First-principles data

- In2Al2SSe3 [Cm]: PET-OMat-S+D3(BJ) (machine-learned potential) bulk modulus 27 GPa
- Ga2S2Se [I41md]: PET-OMAD-S (machine-learned potential) bulk modulus 27 GPa